With HSE06 hybrid DFT, we obtain for monoclinic W-Ta-Mo-Ru compound WTaMoRu5 in Cm a DOS within ~0.4 eV of E_F of 0.575 states/eV per atom and an excess enthalpy over a mechanical mixture of Fmm2 WMo2Ru5 and Fmm2 WTa2Ru5 of -2.230 meV per atom.

With DFT-LDA, we obtain for trigonal potassium tantalum lead oxide (K3Ta2PbO9) in P-3m1 a DOS within ~0.4 eV of E_F of 0.429 states/eV per atom.

With rVV10, we obtain for a chlorine atom occupying a selenium lattice site (site 5 of 5) in trigonal Hf3TiSe5Te3 in P3m1 (20% Cl doping) a DOS within ~0.4 eV of E_F of 0.451 states/eV per atom.

With vdW-DF3-opt1, we obtain for Zr substituting for Nb (next to 4 Nb and 8 Pt) in Nb4RhPt3 in P4/mmm (1 in 16) a DOS within ~0.4 eV of E_F of 0.723 states/eV per atom.

With HSE06 hybrid DFT, we obtain for Mn substituting for Mo in Ta2WMo in Fm-3m (1 in 8) a DOS within ~0.4 eV of E_F of 0.616 states/eV per atom.

With r²SCAN+rVV10, we obtain for Mn2CrGeS6 in R3 a DOS within ~0.4 eV of E_F of 0.303 states/eV per atom, a spin polarization around the Fermi energy of 45.82 % and a maximum atom-resolved spin moment of 3.904 Bohr magnetons.

With r²SCAN-L, we obtain for a nitrogen atom occupying a carbon lattice site (site 1 of 2) in hexagonal hafnium aluminum carbide (Hf4AlC3) in P6_3/mmc (16.7% N doping) a DOS within ~0.4 eV of E_F of 0.276 states/eV per atom.

With r2SCAN meta-GGA, we obtain for an aluminum atom occupying an iron lattice site in hexagonal Ni-Fe compound Ni3Fe in P6_3/mmc (sublattice concentration 1/6) a DOS within ~0.4 eV of E_F of 0.630 states/eV per atom, a spin polarization around the Fermi energy of -55.52 %, a net spin magnetisation per cell of 27.31 Bohr magnetons and a maximum atom-resolved spin moment of 3.189 Bohr magnetons.

Calculations on a neutral germanium monovacancy (next to 2 Ge and 2 Si) in monoclinic Ge3Si8C in Cm (36-atom host supercell) with HSEsol+SOC yield a DOS within ~0.4 eV of E_F of 0.061 states/eV per atom.

Calculations on a neutral Ca-on-Rh antisite (site 4 of 4) in Ca3Rh8In in Cm (36-atom cell) with r2SCAN meta-GGA yield a DOS within ~0.4 eV of E_F of 0.844 states/eV per atom.

With SOGGA, we obtain for Ta substituting for Nb (site 1 of 2) in Hf2Nb3C5 in C2/m (1 in 9) a DOS within ~0.4 eV of E_F of 0.295 states/eV per atom.

With DFT (PBEsol), we obtain for tetragonal Y-U-Bi compound YUBi2 in P4/mmm a DOS within ~0.4 eV of E_F of 1.908 states/eV per atom, a spin polarization around the Fermi energy of 84.98 %, a Hill shear modulus of 18.16 GPa, an aggregate Young's modulus Y (VRH) of 49.76 GPa, a maximum atom-resolved spin moment of 2.378 Bohr magnetons and a Poisson's ratio (Hill) of 0.370.

With HISS, we obtain for a neutral zirconium monovacancy in trigonal Zr-Pt-Ni-Zn compound Zr3PtNi2Zn3 in P31m (27-atom host supercell) a DOS within ~0.4 eV of E_F of 0.509 states/eV per atom.

With HSE06 hybrid DFT, we obtain for a gallium atom occupying an aluminum lattice site (next to 3 Co) in rhombohedral Co-Cu-Al compound CoCuAl3 in R3m (sublattice concentration 1/21) a DOS within ~0.4 eV of E_F of 0.300 states/eV per atom, a spin polarization around the Fermi energy of -18.21 %, a net spin magnetisation per cell of 13.13 Bohr magnetons and a maximum atom-resolved spin moment of 1.883 Bohr magnetons.

With HSE06 hybrid DFT, we obtain for monoclinic rhodium manganese nickel selenide (RhMnNi2Se8) in C2/m (remark: not the ground state) a DOS within ~0.4 eV of E_F of 0.252 states/eV per atom, a spin polarization around the Fermi energy of 37.84 % and a maximum atom-resolved spin moment of 3.680 Bohr magnetons.

With rVV10, we obtain for a bismuth atom occupying a sulfur lattice site (next to 1 Mo and 2 Ti) in monoclinic TiMo3S2Se6 in Cm (sublattice concentration 1/4) a DOS within ~0.4 eV of E_F of 0.341 states/eV per atom.